First-principles data

tetragonal YRhAu₂(100) surface (I4̄m2), 12.5 Å film by DFT (r2SCAN) -> density of states within about 0.2 eV of the Fermi energy 0.393 states/eV per atom
orthorhombic LaAuGaAl₂(100) surface (Imm2), 6.5 Å film by WC (remark: doubtful) -> density of states within about 0.2 eV of the Fermi energy 0.526 states/eV per atom
monoclinic RhAu₃Cu₄(100) surface (C2/m), 8.0 Å film by hybrid DFT (HSE06) (remark: doubtful) -> density of states within about 0.2 eV of the Fermi energy 0.282 states/eV per atom
cubic CrFeCoGa(110) surface (F4̄3m), 4.0 Å film by vdW-DF (remark: doubtful) -> density of states within about 0.2 eV of the Fermi energy 1.203 states/eV per atom, highest spin moment of any atom 0.981 Bohr magnetons
HfVO₄, (001)-cut slab, about 10 Å thick ({110} on the underlying tetragonal axes), with Se for the outermost O by hybrid DFT (HSE06) (remark: doubtful) -> density of states within about 0.2 eV of the Fermi energy 0.034 states/eV per atom, degree of spin polarisation around EF 37.02 %
tetragonal VW₂ (I4/mmm) by DFT-PBEsol -> density of states within about 0.2 eV of the Fermi energy 0.442 states/eV per atom, mean Fermi velocity ⟨vF⟩ 7.030 10⁵ m/s
tetragonal PdSe (P4₂/mmc) by DFT (r2SCAN) -> density of states within about 0.2 eV of the Fermi energy 0.293 states/eV per atom, mean Fermi velocity ⟨vF⟩ 2.343 10⁵ m/s
hexagonal MoNi₅(101̄0) surface (P6̄2m), 3.8 Å film by DFT (LDA) -> density of states within about 0.2 eV of the Fermi energy 1.722 states/eV per atom
Ba5Sr4 (I4/mmm), (100) surface, 21.5 Å film by GAM -> density of states within about 0.2 eV of the Fermi energy 1.500 states/eV per atom
CoCu₂Al, (112̄0)-cut slab, about 8 Å thick, with Sn for the outermost Al by DFT-PBEsol -> density of states within about 0.2 eV of the Fermi energy 0.732 states/eV per atom, degree of spin polarisation around EF -40.63 %, highest spin moment of any atom 1.556 Bohr magnetons
hexagonal Ti₆ZnTe₂(101̄0) surface (P6̄2m), 18.3 Å film by v2-sregTM -> density of states within about 0.2 eV of the Fermi energy 1.038 states/eV per atom
tetragonal RhPt(101) surface (P4/nmm), 10.2 Å film by hybrid DFT (HSE06) (remark: doubtful) -> density of states within about 0.2 eV of the Fermi energy 0.964 states/eV per atom
AuZn₂Ga, (110)-cut slab, about 7 Å thick, with Ag for the outermost Au by rMS-RPBEl -> density of states within about 0.2 eV of the Fermi energy 0.276 states/eV per atom
rhombohedral W₄Mo₃(112̄0) surface (R3m), 11.1 Å film by hybrid DFT (HSE06) -> density of states within about 0.2 eV of the Fermi energy 0.509 states/eV per atom
LaAg3In2 (P63/mmc), (10-10) surface, 8.3 Å film by DFT (r2SCAN) (remark: doubtful) -> density of states within about 0.2 eV of the Fermi energy 0.478 states/eV per atom
orthorhombic La₃SnSb₂ (Immm) by DFT (r2SCAN) -> density of states within about 0.2 eV of the Fermi energy 0.567 states/eV per atom
orthorhombic Ti₂Pd₃(110) surface (Cmcm), 13.3 Å film by DFT-PBEsol -> density of states within about 0.2 eV of the Fermi energy 0.887 states/eV per atom
TaCo2Al5 (I4/mmm), (100) surface, 9.7 Å film by DFT (r2SCAN) -> density of states within about 0.2 eV of the Fermi energy 0.372 states/eV per atom, degree of spin polarisation around EF -8.93 %, highest spin moment of any atom 1.368 Bohr magnetons
monoclinic Ag₃Al(100) surface (C2/m), 10.0 Å film by DFT (r2SCAN) -> density of states within about 0.2 eV of the Fermi energy 0.282 states/eV per atom
Nb2WSi2 (P4/mbm), (101) surface, 9.3 Å film by hybrid DFT (HSE06) -> density of states within about 0.2 eV of the Fermi energy 0.443 states/eV per atom
Mg7InSn2 (I4/mmm), (100) surface, 7.2 Å film by hybrid DFT (HSE06) -> density of states within about 0.2 eV of the Fermi energy 0.254 states/eV per atom
Co5Pd (P-3m1), (10-10) surface, 4.4 Å film by DFT (r2SCAN) -> density of states within about 0.2 eV of the Fermi energy 0.824 states/eV per atom, degree of spin polarisation around EF -63.59 %, highest spin moment of any atom 2.136 Bohr magnetons
orthorhombic Zr₂Ni₂In(110) surface (Cmmm), 11.3 Å film by hybrid DFT (HSE06) -> density of states within about 0.2 eV of the Fermi energy 0.569 states/eV per atom
tetragonal Ti₂Pd₃Ag (P4/mmm) by DFT (r2SCAN) -> density of states within about 0.2 eV of the Fermi energy 1.004 states/eV per atom